Compound & Symmetry & System & experimental value & Theory & Remark & Result \\
\hline
TiSiC2 & P-4m2 & - & - & BEEF-vdW & - & lowest zone-center optical phonon frequency (negative if imaginary) 263.7 cm⁻¹ \\
Ga3Al2Bi3Sb2 & C2 & +1.6% (001) biaxial strain & - & DFT-r2SCAN & - & mean atomic volume 31 Å³/atom \\
MoSeTe & R3m & - & - & TM & - & CBM effective mass 0.59 m_e \\
CaMg2Sb2 & P-3m1 & at p = 8 GPa & - & GLLB-SC & - & computed energy band gap 1.2 eV \\
In3BN4 & P-43m & - & - & GFN1-xTB (tight binding) & - & bulk modulus B0 107 GPa \\
PoGa2S4 & I4/m & - & - & DFT-r2SCAN & - & reciprocal of the direction-averaged inverse hole effective mass 0.952 m_e; highest Gamma-point phonon wavenumber of the calculated cell 401.8 cm⁻¹ \\
GeSi3 & R-3 & +1% biaxial strain parallel to (0001), zero out-of-plane strain & - & LAK & - & computed energy band gap 0.0 eV \\
Zr3PtPd2Al3 & P-62m & - & - & DFT-PBEsol & - & mean atomic volume 17 Å³/atom \\
NaGaPH & P3m1 & - & - & DFT-PBEsol & - & CBM effective mass 0.30 m_e \\
LuIn2Al & P4/mmm & - & - & DFT-PBEsol & - & density of states within about 0.2 eV of the Fermi energy 0.435 states/eV per atom; Hill shear modulus 37.67 GPa; modulus of elasticity (Hill average) 95.62 GPa; second-order elastic constant C11 117.1 GPa; second-order elastic constant C12 42.05 GPa; second-order elastic constant C13 46.76 GPa \\
Cu3In2ScO6 & C2/m & - & - & DFT-PBEsol & - & lowest zone-center optical phonon frequency (negative if imaginary) 58.56 cm⁻¹ \\
NbVO5 & Pmn21 & - & - & MACE-MPA-0+D3(BJ) (machine-learned potential) & - & highest Gamma-point phonon wavenumber of the calculated cell 899.7 cm⁻¹ \\
YV2Ge2 & I4/mmm & - & - & DFT-HSE06 & without LO-TO splitting & ω_max(Γ) 308 cm⁻¹ \\
BaAlGaB2O7 & R3 & uniaxial [11-20] strain of +2.4%, laterally clamped & - & DFT-r2SCAN & - & average nearest-neighbor distance ⟨dNN⟩ 1.571 angstrom; shortest Ga nearest-neighbour distance 1.753 angstrom; longest Ga–neighbour distance in the first coordination sphere 1.874 angstrom \\
CaLa2SnN & P4/mmm & - & - & DFT-r2SCAN & - & E_f -1.1 eV atom⁻¹ \\
Cu2ZrS3 & C2/m & - & - & DFT-PBEsol & without LO-TO splitting & ω_max(Γ) 358 cm⁻¹ \\
Ba2CaMgZn2Se6 & C2/m & - & - & DFT-PBEsol & - & mean atomic volume 25 Å³/atom \\
Pb4S3Te & Cmmm & - & - & r2SCAN-L & - & mean atomic volume 29 Å³/atom \\
FeCo2Rh & I-4m2 & at p = 4 GPa & - & WC & - & density of states within about 0.2 eV of the Fermi energy 1.466 states/eV per atom; mean Fermi speed 2.325 10⁵ m/s; degree of spin polarisation around EF -15.77 %; max. atomic spin moment ms 2.648 Bohr magnetons \\
SiGe3N4 & Pm & - & - & PET-OMat-S (machine-learned potential) & - & bulk modulus B0 121 GPa \\
delafossite AgInO2 & R-3m & -3% uniaxial strain along [11-20], other dimensions held & - & WC & - & energy difference ΔE with respect to the unstrained lattice 7.145 meV atom⁻¹; tension-positive uniaxial stress -5.277 GPa \\
Ti2MoAl & P42/mmc & - & - & DFT-r2SCAN & - & density of states within about 0.2 eV of the Fermi energy 1.329 states/eV per atom \\
MoRu3 & I4/mmm & - & - & optB86b-vdW & - & density of states within about 0.2 eV of the Fermi energy 0.914 states/eV per atom; mean Fermi speed 4.957 10⁵ m/s \\
Hf2PbN & P63/mmc & - & - & SevenNet-0 (machine-learned potential) & - & lowest zone-center optical phonon frequency (negative if imaginary) 28.37 cm⁻¹ \\
Ta2Ru & P-3m1 & - & - & WC & - & density of states within about 0.2 eV of the Fermi energy 0.419 states/eV per atom \\
SrRuNiO6 & P312 & - & - & SCAN+rVV10 & - & total magnetic moment per atom 0.2 Bohr magnetons per atom \\
GdGa3O6 & R3 & ε_[0001] = -2.4%, uniaxial & - & DFT-HSE06 & without LO-TO splitting & ω_max(Γ) 711 cm⁻¹ \\
CsScO2 & P4/nmm & on the lattice of RbScO2 & - & DFT-r2SCAN & - & average nearest-neighbor distance ⟨dNN⟩ 2.182 angstrom; ⟨d⟩ from the Cs site to its 5 NNs 2.931 angstrom \\
B4PAsSb2 & R3m & ε_[11-20] = -1%, uniaxial & - & PET-OMAD-S+D3(BJ) (machine-learned potential) & without LO-TO splitting & ω_max(Γ) 778 cm⁻¹ \\
In2PAs & I-42d & - & - & AK13 & - & CBM effective mass 0.09 m_e \\
K2TaNbO6 & Imm2 & -1% biaxial strain in the (010) plane & unstrained KTa0.5Nb0.5O3 (alloy): band gap = 3.6 eV & DFT-HSE06 & doubtful: the cell's symmetry or starting geometry may have kept it from a lower structure & computed energy band gap 3.1 eV \\
V4AuSiC2 & P-6m2 & - & - & DFT-r2SCAN & - & electron-phonon resistivity at 300 K 40 μΩ·cm \\